DFT results

| compound | system | theory | remark | high-frequency dielectric constant along a | ε_∞ along b | high-frequency dielectric constant along c |
|---|---|---|---|---|---|---|
| CaZrO₃ with the perovskite structure | (001) film at +2% biaxial strain, space group P21/m, pseudocubic axes a ≤ b | PBEsol on r²SCAN+rVV10 geometries | this method missed its lab check | 4.71 | 4.65 | 4.69 |
| rock-salt MgO with 4 Be for Mg in 16 formula units | one quasi-random cell, (001) film clamped to the lattice of TiN, space group P1, pseudocubic axes a ≤ b | PBEsol on r²SCAN+rVV10 geometries | this method missed its lab check | 3.19 | 3.20 | 3.16 |
| perovskite SrTiO3 with 2 Y for Ti and 1 O vacancy in 4 formula units | lowest arrangement found, stress-free, space group Pm, pseudocubic axes a ≤ b ≤ c | PBEsol on r²SCAN+rVV10 geometries | this method missed its lab check | 4.47 | 4.56 | 4.16 |
| rutile TiO2 with 1 Si for Ti in 8 formula units | (110) film clamped to the lattice of MoO2, space group Cm, the ideal rutile cell's axes a ≤ b | PBEsol on r²SCAN+rVV10 geometries | this method missed its lab check; for one orientation of the dopants | 5.99 | 5.99 | 7.65 |
| KNbO₃ with the perovskite structure | (001) film at +2% biaxial strain, space group Amm2, pseudocubic axes a ≤ b | GGA-PBEsol | the same calculation in PBEsol on the r2SCAN+rVV10 structure missed its lab check | 4.98 | 4.98 | 5.74 |
| BaTiO₃ with the perovskite structure | (001) film at -2% biaxial strain, space group P4mm, pseudocubic axes a ≤ b | GGA-PBEsol | the same calculation in PBEsol on the r2SCAN+rVV10 structure missed its lab check | 6.34 | 6.34 | 5.47 |
| zirconium-alloyed rutile TiO₂ containing 1 Zr in place of Ti per 8 formula units | (110) film clamped to the lattice of SnO2, space group P1, the ideal rutile cell's axes a ≤ b | GGA-PBEsol | the same calculation in PBEsol on the r2SCAN+rVV10 structure missed its lab check; functionals give different space groups; for one orientation of the dopants | 6.34 | 6.34 | 7.06 |
| Ruddlesden-Popper-type Sr₄Ti₃O₁₀ with tin substituting for 1 of the titanium atoms in 2 formula units | stress-free, space group C2/m, the ideal Ruddlesden-Popper cell's axes a ≤ b | PBEsol on r²SCAN+rVV10 geometries | this method missed its lab check | 5.36 | 5.36 | 5.20 |
| perovskite-phase SrTiO₃ with Zr occupying 1 of the Ti sites in 4 formula units | (110) film at +2% biaxial strain, space group P1, pseudocubic axes a ≤ b | LDA | the same calculation in PBEsol on the r2SCAN+rVV10 structure missed its lab check; for one orientation of the dopants | 5.66 | 5.66 | 5.45 |
| rutile TiO2 with 2 Al for Ti and 1 O vacancy in 8 formula units | lowest arrangement found, (110) film strained 50% of the way to the lattice of MoO2, space group Cm, the ideal rutile cell's axes a ≤ b | GGA-PBEsol | the same calculation in PBEsol on the r2SCAN+rVV10 structure missed its lab check | 5.47 | 5.47 | 6.54 |
| rutile TiO₂–ZrO₂ with (001) superlattice ordering | 5 and 1 cation planes in turn, stress-free, space group Cmcm, the ideal rutile cell's axes a ≤ b | PBEsol on r²SCAN+rVV10 geometries | this method missed its lab check; the rutile cell can't hold a distortion that may lower it | 6.73 | 6.73 | 7.94 |
| anatase-phase TiO₂ in which 1 La and 1 Sb replace Ti atoms in a cell of 8 formula units | lowest arrangement found, stress-free, space group P1, the ideal anatase cell's axes a ≤ b | LDA | the same calculation in PBEsol on the r2SCAN+rVV10 structure missed its lab check | 5.82 | 5.62 | 5.30 |